{"compound": "InGa3BAs5", "space_group": "No. 8", "method": "DFT-LDA", "remark": "doubtful: it includes the strain energy of another functional's geometry", "energy relative to the composition-weighted average of InGa4As5 and InB4As5 in their Imm2 forms [meV/atom]": 44.73}
{"compound": "ordered Sr1.5Ca0.5Mg", "space_group": "No. 123", "method": "vdW-DF3-opt1", "calculated E_gap [eV]": 0.00}
{"compound": "Pb2CdS3", "space_group": "Immm", "method": "HSE06 hybrid DFT", "calculated Eg^dir [eV]": 1.788}
{"compound": "B2NP", "space_group": "No. 31", "system": "-1.5% [010] uniaxial strain", "method": "HSE06 hybrid DFT", "calculated E_gap [eV]": 1.46}
{"compound": "LaIrZn", "space_group": "P-6m2", "system": "+1.6% uniaxial strain along [1-100]", "method": "rev-vdW-DF2", "remark": "without LO-TO splitting", "ω_max(Γ) [cm-1]": 207}
{"compound": "LiAlSnPbO6", "space_group": "No. 146", "method": "AM05", "E_f [eV atom⁻¹]": -1.75}
{"compound": "Ti2PdFeZn2In2", "space_group": "No. 115", "method": "GGA-PBEsol", "mean atomic volume [Å3/atom]": 15.4}
{"compound": "LiInSSe", "space_group": "No. 24", "system": "+1.5% [100] uniaxial strain", "method": "r2SCAN meta-GGA", "total (electronic + ionic) dielectric constant": 8.0}